a-In-Ga-O (cation ratio In:Ga = 2:1), O atom (of a hydroxyl; neighbours In at 2.17 Å (which has 6 O), In at 2.19 Å (6 O), In at 2.24 Å (6 O); H at 1.013 Å; 1.01 Å from the defect) at interstitial H (charge +1; as a hydroxyl; nearest metals In at 2.4 Å, In at 2.6 Å, In at 2.7 Å, In at 2.7 Å and Ga at 2.9 Å) by r2SCAN with half a core hole (remark: such values missed their lab check; a learned potential made the glass) → chemical shift of the O K absorption edge onset vs. the same atom with the defect absent 2.04 eV, O K-edge XAS centroid shift vs. the same atom in the defect-free structure 1.49 eV
InGaZnO4 (amorphous, quench rate = 3 K/ps), O atom (of a hydroxyl; neighbours Zn at 1.90 Å (which has 4 O), Zn at 1.95 Å (4 O), Zn at 2.03 Å (5 O); H at 1.032 Å; 1.03 Å from the defect) at interstitial H (charge +1; as a hydroxyl; nearest metals Zn at 2.3 Å, Zn at 2.4 Å, Zn at 2.5 Å, Ga at 2.6 Å and In at 2.9 Å) by LAK with a full core hole on r2SCAN geometries (remark: such values missed their lab check; a learned potential made the glass; includes a lasting rearrangement of the glass) → chemical shift of the O K absorption edge onset vs. the same atom with the defect absent 1.39 eV, O K-edge XAS centroid shift vs. the same atom in the defect-free structure 1.27 eV
amorphous Ga2O3 (a-Ga2O3), O atom (neighbours Ga at 1.85 Å (which has 4 O), Ga at 1.91 Å (5 O), Ga at 1.96 Å (5 O); 2.31 Å from the defect) at an O vacancy (charge +2; the missing O was bonded to 4 Ga; nearest metals Ga at 2.1 Å, Ga at 2.2 Å, Ga at 2.3 Å, Ga at 2.5 Å and Ga at 3.4 Å) by r2SCAN with half a core hole (remark: such values missed their lab check; a learned potential made the glass) → chemical shift of the O K absorption edge onset vs. the same atom with the defect absent 0.33 eV, O K-edge XAS centroid shift vs. the same atom in the defect-free structure -0.08 eV
amorphous 1:3:6 indium-gallium-zinc oxide, O atom (neighbours Zn at 1.88 Å (which has 3 O), Ga at 1.94 Å (4 O), Zn at 2.04 Å (4 O), Zn at 2.22 Å (4 O); 2.75 Å from the defect) at an O vacancy (charge +2; the missing O was bonded to 4 Zn; nearest metals Zn at 2.1 Å, Zn at 2.6 Å, Zn at 2.8 Å, Zn at 2.9 Å and Ga at 3.5 Å) by r2SCAN with half a core hole (remark: such values missed their lab check; a learned potential made the glass) → chemical shift of the O K absorption edge onset vs. the same atom with the defect absent -0.01 eV, O K-edge XAS centroid shift vs. the same atom in the defect-free structure -0.31 eV